Calculated properties

Within HSE06+D3(BJ), AsTe [C2/m] is found to have a theoretical band gap of 0.00 eV.
PtCo2Ni [P3m1] was studied in HSE12s, where its theoretical band gap equals 0.00 eV.
Al4HgZnPt10 [Immm] was studied in DFT-r2SCAN, where its theoretical band gap equals 0.00 eV.
Within PBEsol+DMFT, RhTa4 (1 1 0) [I4/m] (5.0-Å-thick slab) is found to have a theoretical band gap of 0.00 eV.
Within DFT-HSE06, a thin (11-20)-oriented layer of CrFrSe2 (≈8-Å-thick layer with the outermost Fr substituted by Cs, indices in the ordered crystal's lattice basis) is found to have a theoretical band gap of 1.17 eV.
A thin (110)-oriented layer of ordered PdIn0.5Al0.5 (~9 Å thick, outermost Al replaced by Zn) was studied in DFT-HSE06, where its theoretical band gap equals 0.00 eV.
Within DFT-r2SCAN, the (001) surface of MgIr2O6 [P42/mnm] (18.5 Å film) is found to have a theoretical band gap of 0.00 eV.
Within DFT (LDA), an isolated sheet of Ti2SbTe2 [R-3m] (1-layer-thick film) is found to have a theoretical band gap of 0.00 eV.
Os3Pd4 [C2/m] was studied in DFT-PBEsol, where its theoretical band gap equals 0.00 eV.
GaAu2Mg3Ca2 [Cm] was studied in OFR2, where its theoretical band gap equals 0.00 eV.
An isolated sheet of aluminium monoselenide [P63mc] (layer count 2) was studied in rev-vdW-DF2, where its theoretical band gap equals 1.65 eV.
Na2KP (0 1 0) [Pmmn] (6.4-Å-thick slab) was studied in HSE12, where its theoretical band gap equals 1.10 eV.
Within rVV10, a sheet of ZrSHBr [R3m] (4 layers) is found to have a theoretical band gap of 0.00 eV.
Within HISS, Cu2BaSb2Se6 [P-1] is found to have a theoretical band gap of 1.55 eV.
Experiment gives InGaZnO4 (R-3m) a band gap of 3.5 eV (single crystal). InGaZnO4 [R3m] was studied in HSE06+D3(BJ), where its theoretical band gap equals 2.96 eV.
Within DFT (LDA), sodium zinc arsenate (1 0 0) [I-4] (7.7-Å-thick slab) is found to have a theoretical band gap of 2.69 eV.
Within DFT-HSE06, the (10-10) surface of La2Cu3Ga6 [P-62m] (6.6 Å film) is found to have a theoretical band gap of 0.00 eV.
Within DFT-HSE06, Ag5Pd (1 0 0) [Cmmm] (8.1-Å-thick slab) is found to have a theoretical band gap of 0.00 eV.
Lu6TeO12 [R-3] was studied in r²SCAN+D3(BJ), where its theoretical band gap equals 3.21 eV.
Within HISS, YB (1 0 0) [Cmcm] (3.5-Å-thick slab) is found to have a theoretical band gap of 0.00 eV.
Within rSCAN, In2Si2O7 [C2/m] is found to have a theoretical band gap of 3.57 eV.
In the lab, Ga2.5As1.5Se1.5 (alloy, sphalerite, F-43m) shows a band gap of 1.6 eV (conductivity and Hall vs temperature). Ga5As3Se3 [Pmm2] was studied in DFT-HSE06, where its theoretical band gap equals 1.38 eV.
Al3AsSb2 (1 0 0) [I-4m2] (4.3-Å-thick slab) was studied in DFT-r2SCAN, where its theoretical band gap equals 1.72 eV.
Within HISS, the (001) surface of SrRhAs [P213] (9.7 Å film) is found to have a theoretical band gap of 0.00 eV.